Simulation summary

Crystal; Symmetry; Theory; Nearest neighbours (Au–S) [Å]; Nearest neighbours (Au–Te) [Å]; Nearest neighbours (La–S) [Å]; Nearest neighbours (Sr–S) [Å]
AuLaSSrTe2; Cmcm, orthorhombic; r2SCAN+rVV10; 2.63; 2.76; 2.93; 3.05